DFT results

formula	symmetry	system	functional	calculated direct band gap [eV]
trigonal MgCdTe₂	P3m1	uniaxial strain ∥ [112̄0]: -3%	PBE0@PBE	2.829